| formula | space group | functional | calculated energy gap [eV] |
|---|---|---|---|
| LaBiAl2O6 | I-42m | GGA-PBE | 2.6 |
| AlBAs2 | Cm | HSE | 1.2 |